DFT results

rutile SnO2 [P42/mnm], Hg on Sn's site, charge +1, spin 1/2, about C2h symmetry, nucleus: Sn with 6 O at 2.03 to 2.09 Å, 2.03 Å from the atom with the most spin, mean of 2 alike by HSE06 hybrid DFT (remark: the isotropic part lacks core polarization) → principal ¹¹⁹Sn hyperfine coupling constant of smallest magnitude 183 MHz, A(¹¹⁹Sn) principal value (middle in magnitude) 187 MHz, A(¹¹⁹Sn) principal value (largest in magnitude) 191 MHz